First-principles data

crystal, symmetry, theory, 300 K lattice-scattering resistivity in the basal plane [micro-ohm cm], phonon-induced electrical resistivity in the c direction at 300 K [micro-ohm cm], λ, mean free path of electrons at 300 K [nm]
CaLaCu2As2, P-3m1, r2SCAN, 51.99, 287.9, 0.405, 4.206